With r²SCAN, we obtain for Ni→Al substitution (Ni in place of Al) at the Σ3 (111)[11̄0] symmetric tilt GB in CsCl-structure RhAl (ground-state solute position, one solute per 0.61 nm² of boundary) a nearest Al neighbour distance from the Ni solute of 2.23 Å, a nearest Rh neighbour distance from the Ni solute of 2.53 Å, a Hirshfeld magnetic moment on the Ni solute atom of 0.69 Bohr magnetons and a Voronoi volume of the Ni solute of 13.5 Å³.